First-principles data

Crystal	Symmetry	System	Functional	Remark	Result
MgFeC2O6	R-3	-	TASK	-	largest spin moment on one atom 3.666 μB
MgMnMo2O8	P2	(010)-plane biaxial strain: +1%	mTASK	-	largest spin moment on one atom 4.627 μB
CsKUBr6	F-43m	-	PBEsol+SOC	-	largest spin moment on one atom 1.658 μB; largest orbital moment on one atom, in size 3.254 μB
MgCr3VSe8	R3m	-	HSE06	-	largest spin moment on one atom 3.143 μB
V2SSe3	Pmm2	in the Mo2SSe3 lattice	EV93	-	largest spin moment on one atom 1.093 μB
Gd2CN2O2	P-3m1	(0001)-plane biaxial strain: +0.8%	r2SCAN	-	largest spin moment on one atom 6.753 μB; energy relative to the unstrained cell 0.942 meV/atom; mean in-plane stress, positive in tension 1.602 GPa
V4CdO10	Amm2	-	HSE12	-	largest spin moment on one atom 0.785 μB
CrCo7	P4/mmm	-	HLE17	doubtful	largest spin moment on one atom 3.272 μB